We ran HSE06 on interstitial O near the interface of a-SiO₂ on a-InGaZnO₄ (interface model 2) (d = 1.9 Å from interface 2 into a-SiO₂, bonding: 1 O (q = +1), 1 In + 1 Si (q = -2)) (remark: one site in one model; a metastable level; includes a wider rearrangement of the stack; the defect moves or rebonds away from this site; not converged with the cell's size; this method missed its lab check) and found that its (-1/-2) charge transition level above the VBM of amorphous SiO₂ is 1.96 eV and its energy from the -1/-2 transition level up to the amorphous SiO₂ CBM is 5.51 eV. We ran r2SCAN on r2SCAN+rVV10 geometries on an O atom (bonded to C, and to 2 W of the surface) of intact adsorbed CF3COOH on pristine W(110) (areal coverage of 0.88 per square nanometer) and found that its ground-state Bader charge of O is -1.16 e, its final-state Bader charge of O, including the core-hole charge is -0.75 e and its adsorbate's uptake of Bader electrons in response to core ionisation (overstates the charge transfer) is 0.56.